Calculated properties

Task: estimate the r2SCAN meta-GGA result for decohesion at a (111) layer of tungsten atoms substituting for copper in Cu (space group Fm3̄m, #225) (Γ_W = 4.52 nm⁻² (1 per 4 primitive 2D cells), cell charge q = 0, cleaved between atomic planes spaced by 2.06 Å).
Answer: normal traction T_n at rigid opening δ = 2.2 Å 3.98 GPa

Task: estimate the r2SCAN meta-GGA result for cleavage through a sheet of Pt on Al sites in the (111) plane of Al (space group Fm-3m) (3.63 Pt per nm² or 1 per 4 primitive cells of the plane, neutral cell, cut between atomic planes 2.30 Å apart).
Answer: normal traction T_n at rigid opening δ = 0.25 Å 12.4 GPa, normal traction T_n at rigid opening δ = 0.45 Å 15.0 GPa, normal traction T_n at rigid opening δ = 0.65 Å 14.0 GPa, normal traction T_n at rigid opening δ = 0.9 Å 10.9 GPa, normal traction T_n at rigid opening δ = 1.4 Å 5.89 GPa and normal traction T_n at rigid opening δ = 2.2 Å 2.44 GPa